First-principles data

compound & space group & method & result \\
\hline
MgHf$_{2}$In & P4/mmm & r²SCAN & absorption of a small sphere in water (400 to 700 nm) 18 μm²/μm³; absorption of a small sphere in water (700 to 1350 nm) 6.9 μm²/μm³ \\
LaMgInSn & Pmmm & r²SCAN & mean Bader charge (La) 1.16 e; mean Bader charge (Mg) 1.18 e; mean Bader charge (In) -0.99 e; mean Bader charge (Sn) -1.35 e \\
SrPtF$_{6}$ & P$\bar{3}$1c & r²SCAN & hole mass (in the ab plane) 20 m_e; hole mass (along c) 3.7 m_e \\
KTlGeSe$_{2}$S & C2/m & r2SCAN+rVV10 & elastic constant (C46) -0.6 GPa \\
Y5ZrIr6 & Cmmm & r²SCAN & plasma frequency 4.39 eV; rms Fermi velocity 6.10 ×10⁵ m/s; resistivity times mean free path 17.6 ×10⁻¹⁶ Ω m²; lowest plasma frequency 3.15 eV; highest plasma frequency 6.14 eV; resistivity times mean free path along best axis 10.5 ×10⁻¹⁶ Ω m² \\
GaSn$_{2}$Sb & I$\bar{4}$2d & r2SCAN+rVV10 & colour CIELAB (L*) 73; colour CIELAB (a*) -1; colour CIELAB (b*) -3; colour CIELAB (C*) 3 \\
TiCoRhCu & Pmmm & r²SCAN & quadrupole coupling size (Cu) 13.4 MHz; highest NQR line (Cu) 6.86 MHz \\
Hg$_{2}$VO$_{3}$(AsO$_{4}$) & Cm & r²SCAN & field gradient Vzz (V) 4.52 ×10²¹ V/m²; field gradient's asymmetry (V) 0.33; quadrupole coupling size (V) 5.68 MHz; highest NQR line (V) 1.20 MHz; field gradient Vzz (As) 9.73 ×10²¹ V/m²; field gradient's asymmetry (As) 0.11 \\
Zr2Ir2Ge & C2/c & r²SCAN & mean Bader charge (Zr) 1.69 e; mean Bader charge (Ir) -1.48 e; mean Bader charge (Ge) -0.44 e \\
Mg$_{8}$Au$_{2}$Sn & Cm & r²SCAN & electrons per atom (filled shells, Au 5d) 9.8; band centre from the Fermi level (filled shells, Au 5d) -5.24 eV; electrons per atom (filled shells, Sn 5s) 1.8; band centre from the Fermi level (filled shells, Sn 5s) -7.93 eV; electrons per atom (filled shells, Sn 5p) 4.5; band centre from the Fermi level (filled shells, Sn 5p) -2.95 eV \\
Ga$_{2}$AlTe$_{3}$ & C2/m & HSE06 & calculated band gap 1.64 eV \\
Pu$_{2}$VCl$_{8}$ & C2/m & r2SCAN+U+rVV10 & electron mass (along b) 9.3 m_e \\
Na$_{2}$Au$_{2}$ThTe$_{4}$ & C2/m & HSE06 & calculated least direct gap 0.53 eV; calculated band gap with spin-orbit coupling 0.47 eV; calculated least direct gap with spin-orbit coupling 0.47 eV \\
ZrTaS$_{4}$ & C2/m & r2SCAN+rVV10 & colour CIELAB (L*) 67; colour CIELAB (a*) -5; colour CIELAB (b*) 3; colour CIELAB (C*) 6 \\
VW2MnB4 & Pmm2 & r²SCAN & formation energy -0.55 eV/atom \\
BaSrAg & C2/m & r²SCAN & volume 40.5 Å³/atom \\
Ni$_{3}$Rh$_{4}$Si & I4/mmm & r²SCAN & mean Bader charge (Ni) 0.26 e; mean Bader charge (Rh) -0.41 e; mean Bader charge (Si) 0.86 e \\
Nb3AsS3 & P63/m & r²SCAN & electrons per atom (filled shells, S 3p) 4.4; band centre from the Fermi level (filled shells, S 3p) -4.20 eV \\
CeAgBr$_{6}$ & P$\bar{1}$ & r2SCAN+rVV10 shifted to the HSE06 gap & refractive index at 589 nm (at 47° from b) 1.14; refractive index at 589 nm (at 38° from c) 2.15; refractive index at 589 nm (at 25° from a) 2.45 \\
Rb2CeUO6 & Fm-3m & r²SCAN & r2SCAN gap without the coupling 2.08 eV \\
C$_{6}$H$_{4}$N$_{4}$O$_{3}$Zn & P2$_{1}$/c & r2SCAN+rVV10 & nearest neighbours (C–H) 1.08 Å; nearest neighbours (N–N) 1.14 Å; nearest neighbours (C–O) 1.25 Å; nearest neighbours (O–N) 1.32 Å; nearest neighbours (C–C) 1.37 Å; nearest neighbours (Zn–O) 1.99 Å \\
Cs$_{2}$SrVI$_{6}$ & Fm$\bar{3}$m & r2SCAN+U+rVV10 shifted to the HSE06 gap & onset of direct absorption at 10 per μm 4.79 eV; direct absorption at 589 nm 0.00 per μm; efficiency of an ideal solar cell 0.5 μm thick by direct absorption 0.0 % \\
CmCoH$_{4}$ & Cmcm & r²SCAN & mean Bader charge (Cm) 1.74 e; mean Bader charge (Co) 0.30 e; mean Bader charge (H) -0.51 e \\
Li$_{4}$RaP$_{2}$ & R$\bar{3}$m & r2SCAN shifted to the HSE06 gap & calculated onset above band gap 0.64 eV; onset of direct absorption at 10 per μm 2.06 eV; direct absorption at 589 nm 12 per μm; efficiency of an ideal solar cell 0.5 μm thick by direct absorption 15.2 % \\
Ba$_{2}$Sr$_{2}$Y$_{2}$Cu$_{6}$O$_{13}$ & Fmm2 & r2SCAN+U & calculated band gap 0.98 eV \\
Rb$_{4}$Y$_{3}$PaS$_{8}$ & R$\bar{3}$m & r2SCAN+rVV10 & volume 27.1 Å³/atom \\
Nb$_{2}$Mn$_{3}$Fe & P6$_{3}$/mmc & r²SCAN & volume 13.9 Å³/atom \\
Cu2At3 & Imm2 & r2SCAN+rVV10 & mean Bader basin volume (Cu) 17.1 Å³; mean Bader basin volume (At) 42.8 Å³ \\
beta-Ti3Au & Pm-3n & r²SCAN & field gradient Vzz (Ti) 3.17 ×10²¹ V/m²; field gradient's asymmetry (Ti) 0.04; quadrupole coupling size (Ti) 18.9 MHz; highest NQR line (Ti) 4.06 MHz \\
Y3MgFe8 & R3m & r²SCAN & magnetisation 0.99 T; spin polarisation at Fermi level -61 % \\
yttrium hydroxide sulfate (Y(SO$_{4}$)(OH)) & P2$_{1}$/c & r²SCAN & calculated least direct gap slope with log volume -3.56 eV; hydrostatic bulk modulus 67.6 GPa \\
Na$_{2}$PuF$_{6}$ & Immm & r²SCAN & electron mass (along a) 5.1 m_e \\